Simulation summary

We ran PBEsol on NaLiBe2Sb2 (#164) (+2.4% uniaxial strain along [11-20]) and found that its mean transverse strain is -0.565 %.
We ran r²SCAN on Mg4RhPd2Au (#166) (+2% uniaxial strain along [0001]) and found that its mean transverse strain is -0.473 %.
We ran r²SCAN on Hf2V3Pt (#166) (+1.5% uniaxial strain along [0001]) and found that its mean transverse strain is -0.495 %.
We ran r²SCAN on GaAlN2 (R3m) (+0.5% uniaxial strain along [11-20]) and found that its mean transverse strain is -0.121 %.
When AgZn2GaSe4 (#121) (+1.2% uniaxial strain along [110]) is calculated with HSE06, the mean transverse strain is -0.382 %.
We ran r2SCAN+rVV10 on Bi4SeTe5 (R-3m) (-0.8% uniaxial strain along [1-100]) and found that its mean transverse strain is 0.276 %.
When NbPtAl2 (#123) (+0.75% uniaxial strain along [001]) is calculated with r²SCAN, the mean transverse strain is -0.293 %.
When hexagonal zirconium monoxide (#189) (+1.6% uniaxial strain along [1-100]) is calculated with r²SCAN, the mean transverse strain is -0.382 %.
When SrPdSb (#187) (+3% uniaxial strain along [1-100]) is calculated with r²SCAN, the mean transverse strain is -0.965 %.
We ran r²SCAN on rhombohedral bismuth (-1.5% uniaxial strain along [1-100]) and found that its mean transverse strain is 0.630 %.
When hafnium disulfide (#166) (+1% uniaxial strain along [0001]) is calculated with HSE06+D3, the mean transverse strain is -0.031 %.
When SrCdBiF (P4/nmm) (-1% uniaxial strain along [110]) is calculated with HSE06, the mean transverse strain is 0.383 %.
When HfO2 (P42/nmc) (+2% uniaxial strain along [110]) is calculated with r²SCAN, the mean transverse strain is -0.376 %.
We ran r²SCAN on Sn2PbSi5 (#111) (-0.75% uniaxial strain along [001]) and found that its mean transverse strain is 0.227 %.
We ran PBEsol on ZrNbSe4 (#119) (-1% uniaxial strain along [001]) and found that its mean transverse strain is 0.055 %.
We ran r²SCAN on Mg6NiPtPd4 (I4/mmm) (+1.6% uniaxial strain along [001]) and found that its mean transverse strain is -0.593 %.
When GaAl4P2As3 (I-4m2) (-1.5% uniaxial strain along [110]) is calculated with r²SCAN, the mean transverse strain is 0.490 %.
We ran r2SCAN+D3(BJ) on TiMo3S4Te4 (#156) (-0.5% uniaxial strain along [11-20]) and found that its mean transverse strain is 0.140 %.
We ran r²SCAN on Sn2Ge3SiN8 (#160) (+0.75% uniaxial strain along [0001]) and found that its mean transverse strain is -0.131 %.
When HfSiC2 (#156) (-0.5% uniaxial strain along [0001]) is calculated with r²SCAN, the mean transverse strain is 0.164 %.
When β-Si3N4 (P63/m) (+1% uniaxial strain along [0001]) is calculated with r²SCAN, the mean transverse strain is -0.179 %.
We ran r²SCAN on In5N4P (R3m) (-0.75% uniaxial strain along [0001]) and found that its mean transverse strain is 0.198 %.
When GaAl2P2As (#156) (+2% uniaxial strain along [11-20]) is calculated with r²SCAN, the mean transverse strain is -0.488 %.
We ran r²SCAN on cadmoselite (cadmium selenide) (-1.5% uniaxial strain along [11-20]) and found that its mean transverse strain is 0.530 %.
We ran HSE06 on MgCd3SeTe3 (#156) (+1.5% uniaxial strain along [11-20]) and found that its mean transverse strain is -0.505 %.
We ran r2SCAN+D3(BJ) on Hf2SnSSe5 (P3m1) (+2.4% uniaxial strain along [11-20]) and found that its mean transverse strain is -0.510 %.
We ran HSE06+D3 on AlAsSiSe (#156) (-1% uniaxial strain along [11-20]) and found that its mean transverse strain is 0.246 %.
When GeSi2 (#119) (+2.4% uniaxial strain along [001]) is calculated with r²SCAN, the mean transverse strain is -0.596 %.
We ran r²SCAN on Co2NiGe2 (#160) (+1.6% uniaxial strain along [11-20]) and found that its mean transverse strain is -0.617 %.
We ran r²SCAN on MgZnTe2 (#115) (-1.2% uniaxial strain along [001]) and found that its mean transverse strain is 0.451 %.
We ran r²SCAN on NbCr2C2 (#166) (-0.75% uniaxial strain along [1-100]) and found that its mean transverse strain is 0.179 %.
When delta-GaSe (P63mc) (+2% uniaxial strain along [1-100]) is calculated with r2SCAN+D3(BJ), the mean transverse strain is -0.451 %.